Calculations on Ca2CuGa in No. 11 with r2SCAN meta-GGA yield a resistivity–mean free path product along the worst axis of 53.5 ×10⁻¹⁶ Ω m².
With r2SCAN meta-GGA, we obtain for TmCo2B2C in No. 139 a resistivity–mean free path product along the worst axis of 23.2 ×10⁻¹⁶ Ω m².
Calculations on Ti3Pd3Au2 in No. 123 with r2SCAN meta-GGA yield a resistivity–mean free path product along the worst axis of 54.2 ×10⁻¹⁶ Ω m².
Calculations on MgHfAu4 in C2/m with r2SCAN meta-GGA yield a resistivity–mean free path product along the worst axis of 26.3 ×10⁻¹⁶ Ω m².
With r2SCAN meta-GGA, we obtain for NiAuBi2 in P-3m1 a resistivity–mean free path product along the worst axis of 19.4 ×10⁻¹⁶ Ω m².
With r²SCAN+U, we obtain for Ba3NiSn2O9 in P-3m1 a resistivity–mean free path product along the worst axis of 48.2 ×10⁻¹⁶ Ω m² and a degree of spin polarization of the current of 100 %.
With r2SCAN meta-GGA, we obtain for YHg2 in P6/mmm a resistivity–mean free path product along the worst axis of 18.1 ×10⁻¹⁶ Ω m² and a degree of spin polarization of the current of 13 %.
With r2SCAN meta-GGA, we obtain for Hf2V2C3 in C2/m a resistivity–mean free path product along the worst axis of 32.0 ×10⁻¹⁶ Ω m².
Calculations on Nb4Ir5Zn in No. 123 with r2SCAN meta-GGA yield a resistivity–mean free path product along the worst axis of 13.7 ×10⁻¹⁶ Ω m².
With r2SCAN meta-GGA, we obtain for YbAgSn in No. 187 a resistivity–mean free path product along the worst axis of 46.9 ×10⁻¹⁶ Ω m².
Calculations on MgTi2In3 in No. 123 with r2SCAN meta-GGA yield a resistivity–mean free path product along the worst axis of 41.9 ×10⁻¹⁶ Ω m².
With r2SCAN meta-GGA, we obtain for Mg4PdGa in No. 97 a resistivity–mean free path product along the worst axis of 14.9 ×10⁻¹⁶ Ω m².